{"formula": "monoclinic KNd2NbO6", "sg": "C2/m", "case": "at 300 K", "xc": "r2SCAN", "cubic-to-harmonic force ratio in percent at classical thermal displacements": 15, "4ph percentage of the scattering rate of heat-carrying modes": 4, "coherence contribution to lattice thermal conductivity in percent": 10}
{"formula": "monoclinic Ca2ZrSi4O12", "sg": "P21/m", "case": "at 300 K", "xc": "r2SCAN", "cubic-to-harmonic force ratio in percent at classical thermal displacements": 13, "4ph percentage of the scattering rate of heat-carrying modes": 16, "coherence contribution to lattice thermal conductivity in percent": 38}
{"formula": "Li4RuH6", "sg": "R-3c", "case": "at 300 K", "xc": "r2SCAN", "cubic-to-harmonic force ratio in percent at classical thermal displacements": 20, "4ph percentage of the scattering rate of heat-carrying modes": 17, "coherence contribution to lattice thermal conductivity in percent": 12}
{"formula": "Tl2PtCl6", "sg": "Fm-3m", "case": "at 300 K", "xc": "r2SCAN+rVV10", "cubic-to-harmonic force ratio in percent at classical thermal displacements": 17, "4ph percentage of the scattering rate of heat-carrying modes": 34, "coherence contribution to lattice thermal conductivity in percent": 19}